DFT results

## BaIrGa2 (space group Cmmm)
DFT (r2SCAN) results
remark: doubtful
average nearest-neighbour interatomic distance: 2.756 angstrom

## PdAg (space group P2_1/m), constrained to the AuAg lattice
DFT (PBEsol) results
average nearest-neighbour interatomic distance: 2.835 angstrom
⟨dNN⟩ (Pd site, 12-fold coordination): 2.874 angstrom

## Hf2SnS4Te2 (space group P3m1), under biaxial strain of -2.4% in the (0001) plane, other dimensions fixed
r²SCAN+D3(BJ) results
average nearest-neighbour interatomic distance: 2.612 angstrom
minimum first-shell distance around S: 2.503 angstrom
longest S bond length in the first coordination shell: 2.573 angstrom

## CsNbCl3 (space group P6_3/mmc), constrained to the CsVCl3 lattice
DFT (PBEsol) results
average nearest-neighbour interatomic distance: 2.743 angstrom
⟨dNN⟩ (Nb site, 6-fold coordination): 2.553 angstrom

## MnCo3 (space group P63/mmc), +2% biaxial strain in the (0001) plane, other dimensions held
DFT (PBEsol) results
average nearest-neighbour interatomic distance: 2.414 angstrom
minimum first-shell distance around Mn: 2.414 angstrom
longest Mn bond length in the first coordination shell: 2.481 angstrom

## C5H4Cl2OS2 (space group C2/c), constrained to the C5H4Br2OS2 lattice
r²SCAN+D3(BJ) results
average nearest-neighbour interatomic distance: 1.340 angstrom
average distance from the Cl site to its first coordination shell: 1.821 angstrom

## Hg4Zn3Se2Te5 (space group R3m), under +1.5% shear between [1-100] and [0001]
DFT (r2SCAN) results
average nearest-neighbour interatomic distance: 2.658 angstrom
minimum first-shell distance around Hg: 2.650 angstrom
longest Hg bond length in the first coordination shell: 2.833 angstrom

## Ba3SrNb2O9 (space group P-3m1), +2.4% uniaxial deformation along [11-20], cell otherwise fixed
DFT (r2SCAN) results
average nearest-neighbour interatomic distance: 2.174 angstrom
minimum first-shell distance around Nb: 1.889 angstrom
longest Nb bond length in the first coordination shell: 1.900 angstrom

## Y4AlBi5 (space group I4/m), constrained to the Y4AlSb5 lattice
DFT (r2SCAN) results
average nearest-neighbour interatomic distance: 2.992 angstrom
⟨dNN⟩ (Bi site, 6-fold coordination): 3.075 angstrom

## ScIr2Ga (space group Fm-3m)
DFT (r2SCAN) results
average nearest-neighbour interatomic distance: 2.694 angstrom
unit cell dimension a: 6.222 angstrom
⟨dNN⟩ (Ga site, 8-fold coordination): 2.694 angstrom

## TiMoReSe6 (space group Cm), -3.6% biaxial strain in the (010) plane, other dimensions held
r²SCAN+rVV10 results
average nearest-neighbour interatomic distance: 2.499 angstrom
minimum first-shell distance around Re: 2.499 angstrom
longest Re bond length in the first coordination shell: 2.499 angstrom

## ordered HfS0.5Te1.5 (space group C2/m), under biaxial strain of +3% in the (100) plane, other dimensions fixed
r²SCAN+D3(BJ) results
average nearest-neighbour interatomic distance: 2.714 angstrom
minimum first-shell distance around Hf: 2.537 angstrom